Calculated properties

Task: estimate the DFT (PBEsol) result for a neutral C vacancy (site 2 of 4) in Zr₂Ta₅C₇ (space group #12) (28-atom simulation cell, with respect to the elemental phases).
Answer: defect formation energy 0.57 eV

Task: estimate the DFT (PBE) result for a neutral Ta vacancy (14-fold site) in Ta₂Ag (space group #65) (supercell of 36 atoms, under silver-rich conditions).
Answer: defect formation energy 2.30 eV

Task: estimate the MACE-MPA-0 (machine-learned potential) result for neutral Cu in an interstitial position in Ba₃AlAs₃ (space group #64) (28-atom simulation cell, with respect to the elemental phases).
Answer: defect formation energy 0.98 eV

Task: estimate the vdW-DF-C09 result for a neutral Zn vacancy (site 3 of 3) in MgHgZn3S5 (space group Cm) (30-atom cell, from the pure elements) (remark: doubtful: it includes the strain energy of another functional's geometry).
Answer: defect formation energy 3.98 eV